DFT results

| Formula | System | Method | Zn-Cl distance (bond that the reaction forms) [Å] | Zn-Cl Mayer bond order (bond that the reaction forms) |
|---|---|---|---|---|
| post-reactive complex for RuCl₂(CO)₃ + Zn(C₂H₅)₂ → Ru(C₂H₅)Cl(CO)₃ + Zn(C₂H₅)Cl (ligand exchange, gas phase) | in the singlet electronic state | ωB97X-D3(BJ) | 2.31 | 0.54 |